{"compound": "beta′-NbRu", "method": "SevenNet-l3i5 (machine-learned potential)", "energy per atom referenced to the CsCl-type structure [meV atom⁻¹]": -3.85}
{"compound": "L10 FeNi", "space_group": "P4/mmm, #123", "method": "SevenNet-0 (machine-learned potential)", "energy per atom referenced to the CsCl-type structure [meV atom⁻¹]": -86.84}
{"compound": "gallium bismuthide", "space_group": "R-3m, #166", "method": "DFT-PBEsol", "remark": "doubtful", "energy per atom referenced to the CsCl-type structure [meV atom⁻¹]": 46.44}
{"compound": "L10 CoPt", "space_group": "P4/mmm, #123", "method": "DFT-PBE", "remark": "doubtful: it includes the strain energy of another functional's geometry", "energy per atom referenced to the CsCl-type structure [meV atom⁻¹]": -176.6}